First-principles data

According to r2SCAN molecular dynamics, the recoil ejection of SiCl from the surface of Cl-terminated Si(111) (one Cl per surface Si atom) (kick 50° from the outward normal at a random open azimuth to the group SiCl as a whole, which has 3 Si-Si bonds to the surface and whose Si lies 2.06 Å below the highest atom, 1.15 nm² cell at 0 K, one trajectory after a recoil of 8.811 eV) has a highest force resisting detachment of SiCl from the surface of 2.62 eV/Å, a distance risen by the SiCl when the restoring force peaks of 0.760 Å, a polar ejection angle θ of SiCl at the moment of escape of 42 degrees, a parallel kinetic energy E_∥ of SiCl on clearing the surface of 0.47 eV, a kinetic part of the SiCl rovibrational energy at escape of 0.24 eV and a slab kinetic energy as SiCl clears the surface of 0.56 eV.